{"formula": "bare cubic TaN(100), distorted", "case": "surface Ta atom (bonded to 5 N, and to F of the adsorbate; 0.5 Å below the adsorbate-free surface's top heavy atom) beside reacted CH3F (split into CH3 (on Ta) and F (on Ta)), coverage 0.65 per nm²", "xc": "PBEsol ΔSCF on r2SCAN+rVV10 geometries", "remark": "its lab check passed, but had no case like this; the thin slab distorts; the surface is metastable, as it has a lower form; the slab is probably too thin, so it may be 0.4 eV off; its calibration, in a metal, may not carry over; other products may be lower", "core-level Ta 4f7/2 binding energy (from the Fermi level, calibrated to one measured line) [eV]": 24.19}